Compound, Symmetry, Theory, Bulk modulus [GPa]
LiKC2, "Pnma, no. 62", r²SCAN+rVV10, 34
LiLu2AgMg8S12, F222, r2SCAN meta-GGA, 76